Simulation summary

Task: estimate the r2SCAN molecular dynamics result for a recoiling As atom in InGaAs2 (CuAu-ordered zinc blende structure, bonded to 2 Ga and 2 In, 144-atom cell at 0 K, kicked about 3° off [-1-1-1], 2° from pointing at a bonded neighbour, on a line that passes 0.1 Å from the In atom 2.6 Å ahead) (remark: not checked against measurements; from the kinematics of one head-on collision with a free atom).
Answer: threshold H ion energy for any lasting displacement damage 218 eV, threshold He ion energy for any lasting displacement damage 59.2 eV, threshold B ion energy for any lasting displacement damage 25.9 eV, threshold F ion energy for any lasting displacement damage 17.7 eV, threshold Ar ion energy for any lasting displacement damage 12.6 eV and threshold As ion energy for any lasting displacement damage 11.4 eV

Q: What does PBEsol ΔSCF on HSE06 geometries give for an added O atom (bonded to 3 In at 2.06 to 2.13 Å; 2.2 Å into the amorphous InGaZn4O7 from the interface) at interstitial O (charge -2; 2.2 Å into the amorphous InGaZn4O7 from the interface) in a stack of non-crystalline Al$_{2}$O$_{3}$ layer over a non-crystalline InGaZn$_{4}$O$_{7}$ underlayer (remark: atoms' shifts narrowly missed their lab check; one small model of the interface; includes a wider rearrangement of the stack)?
A: The O 1s core-electron binding energy shift (ΔCEBE), zeroed at the interior average of the amorphous InGaZn$_{4}$O$_{7}$ film without the defect is -1.04 eV, the initial-state O 1s CLS vs. the mean line of the defect-free a-InGaZn$_{4}$O$_{7}$ interior is -1.09 eV and the final-state relaxation component of the oxygen 1s photoemission shift from the average line inside the amorphous InGaZn$_{4}$O$_{7}$ before the defect is introduced is 0.05 eV.

Task: estimate the HSE06 result for a Sc–Ti defect pair (Sc$_{Hf}$–Ti$_{Hf}$) in HZO (Pc) (polar orthorhombic phase, Hf and Zr in alternate (001) planes, charge 0, spin 1/2, about C1 symmetry, nucleus: O with 1 Hf at 2.02 Å, 1 Zr at 2.13 Å and 1 Sc at 2.16 Å, 2.71 Å from the atom with the most spin) (remark: a lower, rearranged state exists).
Answer: ¹⁷O isotropic hyperfine coupling constant -6.52 MHz, electron–nuclear dipolar coupling constant T for ¹⁷O (A∥ = A$_{iso}$ + 2T) -6.28 MHz, integrated spin magnetization in the atom's Voronoi volume 0.035 electrons, s-projected spin magnetization within the atom's PAW sphere 0.001 electrons and p-orbital spin population in the atom's PAW sphere 0.031 electrons

Q: What does r2SCAN give for solute Cr atoms in ruthenium monosilicide (Pm$\bar{3}$m) (element-rich limits at μ$_{i}$ = μ$_{i}$(pure element) or where a vacancy formation energy reaches zero, other compounds neglected) (remark: this method missed its lab check)?
A: The activation energy for Si-vacancy-mediated diffusion at equilibrium under Ru-rich conditions, referenced to the most stable site is 4.31 eV and the Q (V_Si mechanism, equilibrium, Si-rich, from the most stable site) is 5.12 eV.